Calculations on Ge3Te4 (R-3m) with r²SCAN+rVV10 yield a ρ of 6.34 g/cc, a ΔE vs. competing phases of 29 meV/atom, a cohesive energy per atom of 3.20 eV/atom and a density of states at the Fermi energy of 0.61 per eV per atom.
Calculations on columbite-(Fe) (FeNb2O6) with r²SCAN yield a ρ of 5.47 g/cc, a ΔE vs. competing phases of -19 meV/atom and a cohesive energy per atom of 6.43 eV/atom.
Calculations on BaO6PaTa (Pna21) with r²SCAN yield a ρ of 7.63 g/cc, a ΔE vs. competing phases of 31 meV/atom and a cohesive energy per atom of 7.22 eV/atom.
Calculations on Cr22KS36 (P-1) with r²SCAN yield a ρ of 3.31 g/cc, a ΔE vs. competing phases of 48 meV/atom, a cohesive energy per atom of 4.09 eV/atom and a density of states at the Fermi energy of 0.49 per eV per atom.
In experiments on ZrCo (Pm-3m), the density is 7.7 g/cm³. With r²SCAN+rVV10, we obtain for ZrCo (Cmcm) a ρ of 7.69 g/cc, a ΔE vs. competing phases of 106 meV/atom, a cohesive energy per atom of 5.69 eV/atom and a density of states at the Fermi energy of 0.69 per eV per atom.
In the lab, Gd2O3 (Ia-3) shows a density of 7.63 g/cm³. With r²SCAN, we obtain for hexagonal Gd2O3 (P-3m1) a ρ of 8.49 g/cc.
Calculations on Ge5Pd6Sb (P21/m) with r²SCAN yield a ρ of 9.18 g/cc, a ΔE vs. competing phases of 26 meV/atom, a cohesive energy per atom of 4.27 eV/atom and a density of states at the Fermi energy of 0.29 per eV per atom.
Calculations on RhSb3Y3 (P3m1) with PBEsol yield a ρ of 6.63 g/cc, a ΔE vs. competing phases of 59 meV/atom and a density of states at the Fermi energy of 0.36 per eV per atom.
With r²SCAN, we obtain for Ca14NaO32Ru (Imm2) a ρ of 3.42 g/cc, a ΔE vs. competing phases of 169 meV/atom and a cohesive energy per atom of 4.54 eV/atom.
Calculations on InNbRh2 (I4/mmm) with revTPSS yield a ρ of 10.89 g/cc and a density of states at the Fermi energy of 0.51 per eV per atom.
Calculations on Mo3Na2Se4 (P-1) with r²SCAN yield a ρ of 5.73 g/cc, a ΔE vs. competing phases of -4 meV/atom and a cohesive energy per atom of 4.10 eV/atom.
Calculations on YNb3O6 (Cmc21) with r²SCAN yield a ρ of 5.99 g/cc and a cohesive energy per atom of 7.02 eV/atom.
Measurements on GeNb3S6 (2H-NbS2 superstructure, hexagonal) find a density of 4.64 g/cm³ (calculated from lattice parameters, X-ray). With r²SCAN+rVV10, we obtain for GeNb3S6 (P6322) a ρ of 4.63 g/cc, a ΔE vs. competing phases of -10 meV/atom, a cohesive energy per atom of 5.42 eV/atom and a density of states at the Fermi energy of 0.29 per eV per atom.
With r²SCAN, we obtain for LiC2 (P6/mmm) a ρ of 2.56 g/cc, a ΔE vs. competing phases of 213 meV/atom, a cohesive energy per atom of 5.45 eV/atom and a density of states at the Fermi energy of 0.07 per eV per atom.
Calculations on Ga3Ir4Ni (I4/mmm) with r²SCAN yield a ρ of 15.91 g/cc, a ΔE vs. competing phases of 4 meV/atom, a cohesive energy per atom of 5.53 eV/atom and a density of states at the Fermi energy of 0.26 per eV per atom.
Calculations on In2Mg2Se5 (Pm) with r²SCAN+rVV10 yield a ρ of 4.84 g/cc, a ΔE vs. competing phases of 34 meV/atom and a cohesive energy per atom of 3.50 eV/atom.